First-principles data

GGA-PBEsol predicts that AlBN2 (P3m1, trigonal) (at 8 GPa) has a relative change in volume ΔV/V0 of -2.968 %.
GGA-PBEsol gives WC-type NbN (P-6m2, hexagonal) (at 8 GPa) a relative change in volume ΔV/V0 of -2.237 %.
rVV10 gives MoSnS3Se (P3m1, trigonal) (at 3 GPa) a relative change in volume ΔV/V0 of -6.314 %.
LDA predicts that CuGaRbAs2 (P-4m2, tetragonal) (at 2 GPa) has a relative change in volume ΔV/V0 of -4.436 %.